First-principles data

r²SCAN gives interfacial diffusion of H at the Cu(111)/TaN(0001) coincidence interface with N-terminated WC-type TaN (coincidence-site match of 4:3 surface cells, θ = 30°, TaN strain -0.6%, -0.6%) (remark: this method missed its lab check; an idealized interface) a substitutional hydrogen energy relative to the most stable hydrogen state there of 0.00 eV and a relative stability of the H interstitial (energy above the lowest-energy H state there) of 0.56 eV.
LAK ΔSCF on r²SCAN geometries gives a Ga atom (with a share of the trapped electrons; neighbours O at 1.84, 1.92 and 1.98 Å; nearest metal Ga at 2.40 Å; 1.66 Å from the defect) at an O vacancy holding one H (charge -1; as H on metal; the missing O was bonded to 3 Ga; nearest metals Ga at 1.6 Å, Ga at 1.7 Å, Ga at 2.1 Å, Ga at 3.2 Å and Ga at 3.6 Å) in gallium zinc oxide (amorphous, 5 Ga per 1 Zn) (remark: not checked against measurements; a learned potential made the glass; metals trap two of the electrons; without the cell's charged background, about 0.2 eV higher per unit of positive charge) a core-electron binding energy shift ΔCEBE of Ga 2p from the Ga mean in the defect-free film of -0.25 eV.
r²SCAN ΔSCF on r²SCAN+rVV10 geometries predicts that a C atom (in C5HF6O2; bonded to 3 F and C; C-F 1.32 to 1.41 Å, C-C 1.56 Å) of reacted hexafluoroacetylacetone (enol) (split into C5HF6O2 (on Hf and O) and H (on O)) on bare (001) surface of monoclinic HfO2 (adsorption density 0.95 nm⁻²) (remark: not checked against measurements; the surface is metastable, as it has a lower form; other products may be lower) has an initial-state part of the C 1s shift (relative to C bonded to 3 F and C in gaseous Hhfac, 1.32, 1.34, 1.35 and 1.54 Å from its heavy neighbours) of -0.07 eV.
HISS predicts that O-site Se in bixbyite In2O3 [Ia-3, no. 206] (N↑ − N↓ equivalent to 1 μB at q = +5 and 0 μB at q = +4) (remark: it has rearranged away from the named sites; one charge is never the lowest (negative U); an unsure charge correction; the host itself traps this carrier about as well; this method missed its lab check) has a trap level Et − Ev (4+/5+) of 0.55 eV and a trap depth Ec − Et (4+/5+) of 2.99 eV.
r²SCAN gives Zn/Zr co-substituted AlN in the layered hexagonal phase, kept flat, with cation-site fractions of 8.33% and 8.33%, respectively (epitaxially strained to the (0001) plane of the wurtzite phase at -1% biaxial strain, single Al40Zn4Zr4N48 SQS) (remark: not checked against measurements) a unit-cell parameter a of 3.137 Å and a c-axis lattice constant of 4.634 Å.
harmonic transition-state theory on RPBE//rev-vdW-DF2 gives the reaction RuCl2(CO)2* → RuCl2(CO)* + CO* on Al/Ru-terminated RuAl(110) (remark: an earlier saddle may be higher) a log10 k_fwd (s⁻¹) at 200 °C of 10.5, a log10 k_fwd (s⁻¹) at 300 °C of 10.9, a log10 k_fwd (s⁻¹) at 400 °C of 11.3 and a lg(k_rev/s⁻¹) at 300 °C, site-normalised, unit coverages of 7.4.
r²SCAN gives Mn-for-Si substitution at the CSL interface of B20 CoSi(001) and TiN(111) (Ti-terminated) (one solute atom per 1.15 nm², with TiN strained 1.5% and -2.4% to fit a 6:15 surface-cell match at 0° rotation) (remark: not checked against measurements; an idealized interface, with no sites tried inside the TiN; r2SCAN probably overstates its magnetism; the host has moments that may be an artifact; the interface was relaxed in a higher electronic state; the conductor would break within itself first) a free-surface segregation energy (substitutional, bulk CoSi reference, solute on the CoSi fracture face, negative = binding) of -0.34 eV.
DD-PBE0 predicts that F interstitial in amorphous Ga2O3 (site mean) (remark: a learned potential made the glass; not checked against measurements; a lower hop is often missed; one hop doesn't show how mobile it is) has a lowest barrier to a single site-to-site hop of F, q = -1 of 0.98 eV.
r²SCAN+rVV10//rev-vdW-DF2 predicts that the formation of CH3* and SiH3* from SiH3CH3* on the Si-terminated (10-12) face of NbSi2 precoated with silicon at 13.7 at./nm² (in-plane cell area 1.53 nm²) (remark: the same calculation in rev-vdW-DF2 missed its lab check on clean surfaces' barriers; the surface itself rearranges; the layer rearranges into a higher form than its reference, and a lower one may exist; the layer has a lower arrangement that the search missed) has a transition-state energy relative to the separately adsorbed products of 2.71 eV.
LC-ωPBE-D3(BJ)/SMD//B3LYP-D4 predicts that the aqueous cleavage of the Si-Sb bond of SiH2(OH)-SbH2 (a cluster model of antimony-doped silicon) by OH⁻ with N(CH3)4⁺ (3 further explicit waters, etchant at 1 mol/L, its parts already together, an alternative to the lowest path found, associative path) (remark: this method missed its lab check) has a Gibbs energy of activation at 25 °C taken as the largest increase from the reactants or any preceding minimum of 61.3 kJ mol⁻¹.
HSE06 on r²SCAN geometries (VASP) predicts that interstitial Li at the intrinsic stacking fault on (111) in AlSb [F-43m] (charge +1) (remark: not checked against measurements; uncertain by about 0.005 eV from the potential step across the fault) has a minimum segregation energy over sites in the planar fault, for the side of the polar fault on which the defect has the lower energy, negative if bound to the fault of -0.012 eV.
optB88-vdW//rev-vdW-DF2 predicts that the reaction CH2CCH2* → CH2CCH* + H* on Pt(111) (remark: not checked against measurements) has a reaction energy with each species adsorbed separately of 0.12 eV.
rev-vdW-DF2 gives subsurface interstitial H under the Sc-terminated ScSi(010) surface (axes c < a < b, the most weakly bound atom of an adsorbed layer of 10.3 H atoms/nm² (6 per cell), with the others left on the surface, most stable site up to 2.15 Å deep) (remark: this method missed its lab check on pure metals) an energy relative to adsorbed H of 0.57 eV.
DD-r²SCAN predicts that Ga-site Hg in zinc-blende GaAs (most stable geometry for each charge state) has a diagonal component of the isotropic elastic dipole tensor, P11 = P22 = P33 (charge state -1, EF at VBM, positive for lattice expansion) of 4.5 eV.
RPBE//rev-vdW-DF2 predicts that the reaction Ti(N(CH3)2)Cl* → Ti(N(CH3)2)* + Cl* on Si/Ti-terminated Ti5Si3(0001) (remark: the program warned about an electronic state) has an activation energy from the adsorbed reactant of 0.46 eV.
PBEsol gives S diffusion along the Σ3 (111)[1-10] symmetric tilt grain boundary in fcc Ir (remark: the same calculation in r2SCAN missed its lab check) a substitutional sulfur energy relative to the most stable sulfur state there of 0.00 eV and an energy difference between the substitutional S–vacancy pair on Ir sites and the most stable state of S there of 0.65 eV.
ωB97M-V/SMD//B3LYP-D4 predicts that Ge–Ge bond rupture on OH⁻ attack in aqueous medium (germanium represented by the cluster Ge(OH)F2–GeH3) (with 3 extra explicit water molecules and 1 M etchant, via an associative route) (remark: this method missed its lab check; ωB97M-V's barriers for Ge and SiGe are far above those from measured etch rates) has a gas-phase electronic contribution to ΔG‡ at 25 °C of 104.4 kJ mol⁻¹, a contribution of implicit solvation to the free energy of activation at 25 °C of 47.5 kJ mol⁻¹, a ΔZPVE term in ΔG‡ (25 °C) of -21.4 kJ mol⁻¹, a thermal enthalpy term ΔH‡_therm of the Gibbs energy of activation at 25 °C of -0.4 kJ mol⁻¹ and an entropic contribution (−TΔS‡) to the Gibbs free energy of activation at 25 °C of -1.5 kJ mol⁻¹.
G0W0@r²SCAN + r²SCAN relaxation energies gives Y-site Pd in monoclinic Al3YN4 [Cm, no. 8] (chemically ordered alloy) (remark: less sure for a partly filled d or f shell; the host's gap may be too narrow; not converged with the cell's size; not checked against measurements) a trap level Et − Ev (+/2+) of 0.54 eV.
rev-vdW-DF2//r²SCAN+rVV10 gives the reaction Al(NH2)3* → Al vacancy + Al(NH2)3(g) at a top Al atom (originally bonded to 3 F and 3 O) on fluorinated alpha-Al2O3(0001), 10.2 F/nm² (rebuilt surface geometry, in-plane cell area 1.37 nm²) (remark: not checked against measurements; the surface has many rebuilt forms, and lower ones may exist) an energy change on desorption of the etch product of 6.02 eV.
r²SCAN gives a defect pair of Hf-site Sr and Zr-site Y in ordered Hf0.5Zr0.5O2 [Pc, no. 7] (defect with net charge -1 in the polar orthorhombic polymorph, (001) planes occupied alternately by hafnium and zirconium) (remark: such values missed their lab check) an initial-state O 1s core-level binding energy shift relative to the pristine crystal for an atom 4.0 Å from the defect center of -0.54 eV and an initial-state O 1s core-level binding energy shift relative to the pristine crystal for an atom 4.2 Å from the defect center of -0.49 eV.
PBEsol gives the band of the bend of OH bonded to Hf (one mode per cell) at the reacting site after the step Hf-O-H* + Ti(OMe)4 → Hf-O-Ti(OMe)3* + MeOH (earlier: HfCl4 binds at O-H and loses Cl as HCl, then H2O replaces the grafted group's Cl with OH, releasing HCl (three times)) on α-cristobalite SiO2(101) with 4.9 single silanols per nm² (1.6 nm² cell) (remark: not checked against measurements; the product may have lower forms; less sure, as it couples to atoms that were held; rough, from few k-points) an in-plane IR intensity per cell (x + y) of 9.4 km/mol.
ωB97M-V/SMD//B3LYP-D4 gives the aqueous oxidation of the Si-H bond of SiH2(NH2)-H (a cluster model of hydrogen-rich nitride or polysilazane) by peracetic acid (multistep oxidation in 1 M etchant with 3 extra explicit solvent waters) (remark: this method missed its lab check) a Gibbs free energy of association of the separated reactants into the reactant complex at 25 °C of 20.9 kJ mol⁻¹, a Gibbs energy of the addition intermediate at 25 °C measured from the isolated reactants of -22.6 kJ mol⁻¹, a TS2 free energy at 25 °C referenced to infinitely separated reactants (H-O bond making, Si-H and O-O bond breaking) of 45.0 kJ mol⁻¹ and a G(product complex) − G(separated reactants) at 25 °C of -460.8 kJ mol⁻¹.
r²SCAN predicts that an O atom (bonded to 1 In and 3 Zn; 3.15 Å from the defect) at interstitial H (charge +1; as a hydroxyl; nearest metals Zn at 2.4 Å, Zn at 2.5 Å, In at 2.6 Å, In at 2.7 Å and In at 2.7 Å) in indium zinc oxide (amorphous, 1 In per 3 Zn) (remark: not checked against measurements; a learned potential made the glass; without the cell's charged background, about 0.2 eV higher per unit of positive charge; with the core hole its sign may differ) has an initial-state O 1s core-level shift (CLS) from the mean O binding energy in the defect-free film of -0.05 eV and an O 1s binding energy shift without final-state effects, relative to the same atom in the absence of the defect of 0.06 eV.
HSE06 on r²SCAN geometries predicts that an In atom (bonded to 4 O; 3.12 Å from the defect) at an O vacancy holding two H (charge +2; as one H on metal and a hydroxyl; the missing O was bonded to 1 In and 2 Ga; nearest metals Ga at 1.9 Å, In at 2.1 Å, Ga at 2.5 Å, In at 3.1 Å and Ga at 3.5 Å) in amorphous indium gallium zinc oxide with an atomic ratio of In:Ga:Zn = 2:3:1 (remark: such values missed their lab check, which had only other elements; a learned potential made the glass) has a quadrupole coupling constant C_Q of ¹¹⁵In of 206 MHz.